Calculated properties

Calculations on the Be_{Al} defect in AlAs (on 1 of 27 sublattice sites) with AM05 (remark: doubtful: it includes the strain energy of another functional's geometry) yield a substitution energy of 1.43 eV. With PBE, we obtain for the Al_{Si} defect in Ge3Si3N8 in P31c, no. 159 (on 1 of 6 sublattice sites) a substitution energy of 1.35 eV. Calculations on the Bi_{Sn} defect in SnSi5 in P3m1, no. 156 (on 1 of 4 sublattice sites) with WC (remark: doubtful: it includes the strain energy of another functional's geometry) yield a substitution energy of 0.96 eV. Calculations on the Al_{Ge} defect (6-fold site) in Ge2SiN4 in Imma, no. 74 (on 1 of 8 sublattice sites) with PBE+D3 (remark: doubtful: it includes the strain energy of another functional's geometry) yield a substitution energy of -1.71 eV.